SrTiO3 (strontium titanate) in No. 38 by GW (G0W0@PBE) => calculated VBM–CBM gap 3.42 eV [observed: SrTiO3 (perovskite): band gap = 3.2 eV (indirect, approximate)]
TaSi3C4 in P3m1 by WC => calculated VBM–CBM gap 0.00 eV
AgNi2Al in No. 216, at 6 GPa by LDA => calculated VBM–CBM gap 0.00 eV
K2Au2Zr2PN3 in No. 42, on the lattice of Rb2Au2Zr2PN3 by HSE06@PBE => calculated VBM–CBM gap 1.05 eV
GaSe (gallium selenide), two-dimensional crystal, on the lattice of GaS by HSE06@PBE => calculated VBM–CBM gap 2.90 eV
orthorhombic SiS2 in Ibam by PBE => calculated VBM–CBM gap 2.60 eV
BiSb3Se3Te3 in R3m, +1.6% uniaxial strain along [100], other dimensions held by SCAN => calculated VBM–CBM gap 0.22 eV
W3S5Te, sheet by HSE06 => calculated VBM–CBM gap 2.22 eV
V2CSi in R-3m by PW91 => calculated VBM–CBM gap 0.00 eV
Ti2PdPt in No. 25 by rSCAN => calculated VBM–CBM gap 0.00 eV
alpha′-Ag3In, +1% biaxial strain in the (110) plane by RPBE => calculated VBM–CBM gap 0.00 eV
AuCu3-type LaBi3 by AM05 => calculated VBM–CBM gap 0.00 eV
In2Ga2N3Sb in No. 38 by HSE06 => calculated VBM–CBM gap 0.00 eV
ZrMo2O8 in C2/c, -1.5% biaxial strain in the (010) plane by HSE06@PBE => calculated VBM–CBM gap 4.66 eV
Ti2MoN3 in No. 139, at 12 GPa by PBEsol => calculated VBM–CBM gap 0.00 eV
WMo3S4Se4 in No. 156, +2.4% biaxial strain in the (0001) plane by HSE06@PBE => calculated VBM–CBM gap 0.77 eV
PtTe2 (platinum ditelluride), two-dimensional crystal by PBE0@PBE => calculated VBM–CBM gap 1.63 eV
AgNO3 (silver nitrate) in No. 161, +2% uniaxial strain along [0001] by LDA => calculated VBM–CBM gap 1.43 eV
SnWO5 in Pm, +1.5% shear strain between [001] and [010] by HSE06@PBE (remark: doubtful: the cells may differ in a second way, such as a distortion that only some of them made, so their differences needn't come from the stated change) => calculated VBM–CBM gap 2.40 eV
PbSnSSe in Pm, -1% biaxial strain in the (001) plane by GW (G0W0@PBE) => calculated VBM–CBM gap 0.75 eV
Li6NBr3 in No. 87, -1.5% uniaxial strain along [100] by HSE06@PBE => calculated VBM–CBM gap 3.37 eV
NbW3S8 in No. 25 by rev-vdW-DF2 => calculated VBM–CBM gap 0.00 eV
RuCo3 in No. 166 by LAK => calculated VBM–CBM gap 0.00 eV
Nb2TiC in No. 194 by r2SCAN+rVV10 => calculated VBM–CBM gap 0.00 eV